| Compound | System | Method | Remark | Result |
|---|---|---|---|---|
| F-Si(110) surface with each top Si atom singly terminated | etch step (*Si)SiF3 → *SiF + SiF2(g) (SiF2 leaving; once the site has reacted with 2 F2), 1.25 nm² cell | r2SCAN+rVV10 | - | Si-F distance at the transition state (a bond that the reaction forms) 1.99 Å; Si-F distance at the transition state (a bond that the reaction breaks) 2.23 Å; Si-Si distance at the transition state (a bond that the reaction breaks) 2.36 Å |
| α-cristobalite SiO2(101) surface with 4.9 single silanols/nm² | etch step (*O)2SiF2 + PF3(g) → (*O)SiF3 + *OPF2 (PF3 breaking the Si-O back bond; once the site has reacted with 1 HF), 1.63 nm² cell | r2SCAN+rVV10 | - | Si-F distance at the transition state (a bond that the reaction forms) 1.77 Å; O-P distance at the transition state (a bond that the reaction forms) 2.17 Å; F-P distance at the transition state (a bond that the reaction breaks) 2.02 Å; Si-O distance at the transition state (a bond that the reaction breaks) 1.79 Å |
| β-Si3N4(0001) terminated with 6.0 NH2/nm² and 6.0 NH/nm² | etch step (*N)2(*NH)SiF + HF(g) → (*N)2SiF2···*NH2 (HF adding across the Si-N back bond (to *NH)), 1.50 nm² cell | r2SCAN+rVV10 | - | Si-F distance at the transition state (a bond that the reaction forms) 2.28 Å; N-H distance at the transition state (a bond that the reaction forms) 1.04 Å; F-H distance at the transition state (a bond that the reaction breaks) 1.58 Å; lower bound on the transition state's imaginary frequency 253 cm-1 |
| H-terminated Si0.5Ge0.5(100)-(2×1) with one H per dimer atom | etch step (*Ge)(*GeH)(*Si)SiH + HF(g) → (*Ge)(*GeH)SiHF + *SiH (HF breaking the Si-Si back bond), at the Si that starts bonded to H at 1.49, Si at 2.36, Ge at 2.40 and Ge at 2.45 Å, whose 2.36 Å bond breaks, 1.22 nm² cell | r2SCAN+rVV10 | one random arrangement of the alloy | Si-F distance at the transition state (a bond that the reaction forms) 2.01 Å; Si-H distance at the transition state (a bond that the reaction forms) 1.69 Å; F-H distance at the transition state (a bond that the reaction breaks) 1.33 Å; Si-Si distance at the transition state (a bond that the reaction breaks) 2.67 Å; lower bound on the transition state's imaginary frequency 843 cm-1 |
| a-Si2N2O with coverages of 1.7 nm⁻² for NH2, 3.4 nm⁻² for OH and 3.4 nm⁻² for NH | etch step (*NH)2(*O)SiF + HF(g) + HF(g) → (*NH)(*O)SiF2 + *NH2 + HF(g) (HF breaking the Si-N back bond, with a second HF as the proton's relay), at the Si that starts bonded to F at 1.59, O at 1.64, N at 1.69 and N at 1.71 Å, whose 1.71 Å bond breaks, 1.18 nm² cell | r2SCAN+rVV10 | one patch of a glass that a learned potential made; one site of one small amorphous model; the saddle covers only a later part of the step; the saddle covers only part of the step; the surface is metastable, as it has a lower form | Si-F distance at the transition state (a bond that the reaction forms) 2.17 Å; F-H distance at the transition state (a bond that the reaction forms) 1.09 Å; N-H distance at the transition state (a bond that the reaction forms) 1.03 Å; F-H distance at the transition state (a bond that the reaction breaks, shorter of two) 1.20 Å; F-H distance at the transition state (a bond that the reaction breaks, longer of two) 2.52 Å; Si-N distance at the transition state (a bond that the reaction breaks) 1.84 Å |
| 4H-SiC(0001), with one H on each top Si atom | etch step (*C)2SiF2 + HF(g) → (*C)SiF3 + *CH (HF breaking the Si-C back bond; once the site has reacted with 1 HF), 0.98 nm² cell | r2SCAN+rVV10 | on the hexagonally stacked one of this polytype's two terraces | Si-F distance at the transition state (a bond that the reaction forms) 1.89 Å; C-H distance at the transition state (a bond that the reaction forms) 1.46 Å; F-H distance at the transition state (a bond that the reaction breaks) 1.11 Å; Si-C distance at the transition state (a bond that the reaction breaks) 2.15 Å; lower bound on the transition state's imaginary frequency 849 cm-1 |